According to ωB97M-V/SMD//B3LYP-D4, the second saddle point along the reaction path for Sc–O bond rupture by HF in water-solvated Sc(OH)2(H2O)-OSc(OH)2(H2O) (cluster model for Sc2O3) (3 further explicit waters, etchant at 1 mol/L, a path on which the metal first binds the new group; at this point: Sc-O breaks) has a Wiberg bond order between the central Sc and the leaving O of 0.07, a q_IAO(central Sc) of 1.42 e and an IAO charge q(O) of the leaving atom of -0.84 e.
According to ωB97M-V/SMD//B3LYP-D4, the second transition state in the aqueous cleavage of the Sc-O bond of Sc(OH)2(H2O)-OSi(OH)3 (a cluster model of a silicate of Sc) by H2O2 (keeping its O-O bond) (3 further explicit waters, etchant at 1 mol/L, a path on which the metal first binds the new group; at this point: 2 H transfers) has a Wiberg bond order between the central Sc and the leaving O of 0.54, a q_IAO(central Sc) of 1.38 e and an IAO charge q(O) of the leaving atom of -1.01 e.
At the ωB97M-V/SMD//B3LYP-D4 level, the third transition state in the aqueous cleavage of the Sc-O bond of ScCl2(H2O)-OSc(OH)2(H2O) (a cluster model of Sc2O3) by HF2⁻ (3 further explicit waters, etchant at 1 mol/L, a path on which the metal first binds the new group; at this point: 2 H transfers) shows a Wiberg bond order between the central Sc and the leaving O of 0.28, a q_IAO(central Sc) of 1.21 e and an IAO charge q(O) of the leaving atom of -0.79 e.